Q: What does r2SCAN give for ZrWSi [P-62m, #189]?
A: The near-Fermi-level density of states (DOS, window half-width ≈ 0.4 eV) is 0.796 states/eV per atom.

Task: estimate the PET-OMat-S (machine-learned potential) result for NiCu5 [C2/m, #12].
Answer: ΔHf 0.00 eV/atom

Q: What does PET-MAD-S 1.6+D3(BJ) (machine-learned potential) give for LT-TiPtGe?
A: The ΔHf is -0.97 eV/atom.

Task: estimate the PBEsol result for a neutral Mg antisite on the Zn site (Mg_Zn) (next to 1 S and 3 Se) in Mg2Zn2S3Se [P3m1, #156] (32-atom supercell, elemental reference states).
Answer: formation enthalpy -1.00 eV